Calculated properties

NbPt2Ta (C2/m), (001) in-plane biaxial strain of +2.4%, no out-of-plane cell relaxation by DFT-r2SCAN → min. optical phonon freq. at Γ (imag. as negative) 49.48 cm^-1
PbSi2Sn3 (Imm2), (100) in-plane biaxial strain of +3.6%, no out-of-plane cell relaxation by DFT-r2SCAN → min. optical phonon freq. at Γ (imag. as negative) 37.67 cm^-1